Computed values

formula, space group, system, functional, result
Sr₂ZnSiS₅, "P2₁, No. 4", -, r²SCAN, computed minimum direct band gap 3.34 eV
Ge₂SiS₆, "C2/c, No. 15", -, r2SCAN+rVV10, magnetic moment per atom 0.00 μ_B/atom
V₃O₄, "I4₁md, No. 109", -, HSE06, average altermagnetic splitting ⟨ΔE⟩ from HSE06 0.082 eV
Mn6Fe17O32, P-1, -, r2SCAN+U, density 4.86 g/cm³
ScFeC₂, "P6₃/mmc, No. 194", -, r²SCAN, computed band-gap energy 0.00 eV
B₅C₃₈N₅, "Cm, No. 8", -, r²SCAN, atomic volume 9.3 Å3/atom
Si₃PS, "C2/m, No. 12", -, r2SCAN+rVV10, shear elastic modulus 30 GPa; modulus of elasticity in tension 71 GPa
VPdSi, "Pnma, No. 62", -, r²SCAN, magnetic moment per atom 0.00 μ_B/atom
Y₂TiO₃(O₂)₂, "Cmc2₁, No. 36", -, r2SCAN+rVV10, computed band-gap energy 2.70 eV
Cs₅KAsI₃, "Pmc2₁, No. 26", no spin, r²SCAN, formation energy from the elements -1.19 eV/atom
Sm₁₆AsS₁₅, "P4/mmm, No. 123", -, PBEsol with Hubbard-I f levels, "DFT+Hubbard-I bandgap, when zero or bounded by a 4f state 0.00 eV"
TlTiF₅, "Pnma, No. 62", -, r2SCAN+rVV10, atomic volume 15.7 Å3/atom
TaPd₂Se₄, "Pnnm, No. 58", -, r2SCAN+rVV10, density 7.84 g/cm³; E_hull (compound itself excluded from the hull) 40 meV/atom; cohesive energy per atom 4.63 eV/atom; total density of states (TDOS) at E_F 0.11 per eV per atom
SiP₂ON₄, "P2₁, No. 4", no spin, r2SCAN+rVV10, formation energy from the elements -0.95 eV/atom
PrNiGe3, Cmmm, "(111) surface, no spin", r²SCAN, work function φ 3.72 eV
Mn2VGa, Fm-3m, -, r²SCAN, shear elastic modulus 67 GPa; modulus of elasticity in tension 165 GPa
KCu2Cl4F, P-1, -, r²SCAN, density 2.87 g/cm³; E_hull (compound itself excluded from the hull) 14 meV/atom; cohesive energy per atom 3.18 eV/atom
GaGeN₂, "P3m1, No. 156", -, "the learned potential PET-MAD, at its own relaxed structure and not DFT's", equilibrium volume predicted by a machine-learned interatomic potential 13.45 Å3/atom; MLFF-predicted E_form after MLFF relaxation -0.266 eV/atom; MLIP energy above competing phases (MLIP-relaxed structures) 125 meV/atom
NaCuTe, "F4̄3m, No. 216", -, HSE06, computed band-gap energy 1.70 eV
ZrAs₂O₅, "P1, No. 1", -, r2SCAN+rVV10, formation energy from the elements -2.14 eV/atom
NaBrF₂, "R3̄m, No. 166", -, G0W0 from HSE06, "smallest direct quasiparticle gap from G0W0 on top of HSE06 6.17 eV; smallest vertical gap relative to the band gap E_g, both from HSE06-based G₀W₀ 0.06 eV"
YZr₄O₃N₃I₄, "Pmm2, No. 25", -, r2SCAN+rVV10, shear elastic modulus 30 GPa; modulus of elasticity in tension 74 GPa
MnFe₂IrB₂, "I4₁md, No. 109", -, r²SCAN, atomic volume 10.2 Å3/atom
La₃ZrN₄, "P6₃/mmc, No. 194", -, r²SCAN, magnetic moment per atom 0.00 μ_B/atom
NiHf2O5, P-1, -, r2SCAN+U, atomic volume 11.0 Å3/atom
MnCoB₂, "Amm2, No. 38", -, r²SCAN, formation energy from the elements -0.31 eV/atom
AuAlWO₆, "P2₁/m, No. 11", -, r²SCAN, atomic volume 12.8 Å3/atom
MgCoSb₆, "C2/c, No. 15", -, r2SCAN+rVV10, magnetic moment per atom 0.00 μ_B/atom
Fe₃Mo₂O₉, "P2₁, No. 4", -, r2SCAN+U, density 4.92 g/cm³; E_hull (compound itself excluded from the hull) 111 meV/atom
Mg₂ScTi₂VN₆, "P3m1, No. 156", -, PBEsol, magnetic moment per atom 0.00 μ_B/atom
trirutile Li₂TiF₆, -, -, r²SCAN, magnetic moment per atom 0.00 μ_B/atom
ScTiPt₂, "Pmm2, No. 25", -, r²SCAN, magnetic moment per atom 0.00 μ_B/atom